{"compound": "AgTaS3", "space_group": "Cmcm", "system": "S-site P (P_{S}) (4-fold site), 5.56% P", "method": "LDA", "remark": "doubtful", "density of states within about 0.4 eV of the Fermi energy [states/eV per atom]": 0.152}
{"compound": "Mg14SiBi", "space_group": "Amm2", "system": "neutral Mg vacancy defect (v_{Mg}) (site 1 of 7), 32-atom cell", "method": "PBE", "density of states within about 0.4 eV of the Fermi energy [states/eV per atom]": 0.459}
{"compound": "ScTaN2", "space_group": "P63/mmc", "system": "O substituting for N, 1 in 16", "method": "r2SCAN", "density of states within about 0.4 eV of the Fermi energy [states/eV per atom]": 0.219}
{"compound": "Hf2CN", "space_group": "P2/m", "system": "S substituting for N (site 1 of 2), 1 in 6", "method": "r2SCAN", "density of states within about 0.4 eV of the Fermi energy [states/eV per atom]": 0.240}
{"compound": "2H-BaCoO3", "space_group": "P63/mmc", "system": "Sr substituting for Ba, 25% Sr", "method": "r2SCAN", "remark": "doubtful: the cells may differ in a second way, such as a distortion that only some of them made, so their differences needn't come from the stated change", "density of states within about 0.4 eV of the Fermi energy [states/eV per atom]": 0.350}
{"compound": "Si3C2Ge", "space_group": "I-4m2", "system": "C-site B (B_{C}), 1 in 10", "method": "r2SCAN", "density of states within about 0.4 eV of the Fermi energy [states/eV per atom]": 0.167}
{"compound": "Fe2Ni2Tl2TeS3", "space_group": "C2", "method": "LDA", "remark": "not the ground state", "density of states within about 0.4 eV of the Fermi energy [states/eV per atom]": 0.729, "spin polarization ratio near the Fermi energy [%]": 13.11, "largest atomic spin magnetic moment [Bohr magnetons]": 1.644}
{"compound": "AgCuAl6", "space_group": "P4/mmm", "system": "Cu-site Zn (Zn_{Cu}), 1 in 4", "method": "PBE", "density of states within about 0.4 eV of the Fermi energy [states/eV per atom]": 0.345}
{"compound": "CaZn2Sb2", "space_group": "P-3m1", "system": "Sb-site As (As_{Sb}), 1 in 12", "method": "PBEsol", "density of states within about 0.4 eV of the Fermi energy [states/eV per atom]": 0.064}
{"compound": "Sn4Ge5Si5", "space_group": "P1", "system": "neutral Li interstitial (Li_{i}), 28-atom cell", "method": "LDA", "remark": "doubtful", "density of states within about 0.4 eV of the Fermi energy [states/eV per atom]": 0.161}
{"compound": "TiMo2Co2Si3", "space_group": "Cmcm", "method": "PBE", "density of states within about 0.4 eV of the Fermi energy [states/eV per atom]": 0.521}
{"compound": "WMoB4", "space_group": "P-6m2", "method": "RPBE", "density of states within about 0.4 eV of the Fermi energy [states/eV per atom]": 0.274}
{"compound": "Ta3Nb4VC5N3", "space_group": "Cm", "method": "PBEsol", "density of states within about 0.4 eV of the Fermi energy [states/eV per atom]": 0.583, "enthalpy of mixing ΔH_mix from the Cm end members Ta3Nb4VN8 and Ta3Nb4VC8 [meV per atom]": -19.42}
{"compound": "ThWB4", "space_group": "Cmmm", "system": "Mn substituting for W, 1 in 4", "method": "r2SCAN+rVV10", "density of states within about 0.4 eV of the Fermi energy [states/eV per atom]": 0.261, "spin polarization ratio near the Fermi energy [%]": 24.17, "total spin moment m_s of the cell [Bohr magnetons]": 3.146, "largest atomic spin magnetic moment [Bohr magnetons]": 3.140}
{"compound": "HfTiNbN3", "space_group": "C2", "method": "LDA", "density of states within about 0.4 eV of the Fermi energy [states/eV per atom]": 0.377}
{"compound": "SnSi2", "space_group": "P3m1", "method": "r2SCAN+D3(BJ)", "density of states within about 0.4 eV of the Fermi energy [states/eV per atom]": 0.073}
{"compound": "VCrP2Se8", "space_group": "C2", "method": "rVV10", "density of states within about 0.4 eV of the Fermi energy [states/eV per atom]": 0.360, "spin polarization ratio near the Fermi energy [%]": 66.05, "largest atomic spin magnetic moment [Bohr magnetons]": 2.698}
{"compound": "o-zirconium ruthenium phosphide", "method": "PBEsol", "density of states within about 0.4 eV of the Fermi energy [states/eV per atom]": 0.548}
{"compound": "HfZrC2", "space_group": "R-3m", "system": "neutral Hf vacancy defect (v_{Hf}), 28-atom cell", "method": "optB86b-vdW", "density of states within about 0.4 eV of the Fermi energy [states/eV per atom]": 0.301}
{"compound": "Ge5C", "space_group": "P-1", "system": "neutral C vacancy defect (v_{C}), 24-atom cell", "method": "GFN1-xTB (tight binding)", "density of states within about 0.4 eV of the Fermi energy [states/eV per atom]": 0.236}
{"compound": "IrNiSi2", "space_group": "Pmm2", "system": "neutral Ir vacancy defect (v_{Ir}), 32-atom cell", "method": "PBE", "density of states within about 0.4 eV of the Fermi energy [states/eV per atom]": 0.268}
{"compound": "Be10HfZr", "space_group": "P6/mmm", "method": "r2SCAN+SOC", "density of states within about 0.4 eV of the Fermi energy [states/eV per atom]": 0.223}
{"compound": "Ta2W2Ge3Si5", "space_group": "Pm", "method": "PBEsol", "density of states within about 0.4 eV of the Fermi energy [states/eV per atom]": 0.257}
{"compound": "Si2CGe", "space_group": "P3m1", "system": "neutral C self-interstitial (C_{i}), 32-atom cell", "method": "PBEsol", "density of states within about 0.4 eV of the Fermi energy [states/eV per atom]": 0.210}
{"compound": "SbNbS4", "space_group": "P-6m2", "system": "Nb-site Sn (Sn_{Nb}), 1 in 4", "method": "vdW-DF-cx", "density of states within about 0.4 eV of the Fermi energy [states/eV per atom]": 0.534}
{"compound": "Zr2TiN3", "space_group": "P2/m", "method": "WC", "density of states within about 0.4 eV of the Fermi energy [states/eV per atom]": 0.399}
{"compound": "AuAg9InSn", "space_group": "P4mm", "method": "r2SCAN", "density of states within about 0.4 eV of the Fermi energy [states/eV per atom]": 0.279}
{"compound": "Al13Os4", "space_group": "C2/m", "system": "Al-site Ga (Ga_{Al}) (site 7 of 7), 7.69% Ga", "method": "PBE", "density of states within about 0.4 eV of the Fermi energy [states/eV per atom]": 0.252}
{"compound": "TiVO4", "space_group": "Cmmm", "system": "vanadium-site Nb (Nb_{V}), 1 in 4", "method": "PBEsol", "density of states within about 0.4 eV of the Fermi energy [states/eV per atom]": 0.361, "spin polarization ratio near the Fermi energy [%]": 83.68, "total spin moment m_s of the cell [Bohr magnetons]": 3.998, "largest atomic spin magnetic moment [Bohr magnetons]": 1.208}
{"compound": "LiCu2P2", "space_group": "I4/mmm", "system": "neutral Cu antisite on the P site (Cu_{P}), 25-atom cell", "method": "vdW-DF-C09", "density of states within about 0.4 eV of the Fermi energy [states/eV per atom]": 0.261}
{"compound": "Hf2CSn MAX phase", "space_group": "P63/mmc", "system": "B substituting for C, 1 in 8", "method": "r2SCAN", "remark": "doubtful", "density of states within about 0.4 eV of the Fermi energy [states/eV per atom]": 0.304}
{"compound": "AgGaO2 (silver gallate)", "space_group": "P3m1", "method": "LDA", "remark": "doubtful", "density of states within about 0.4 eV of the Fermi energy [states/eV per atom]": 0.163}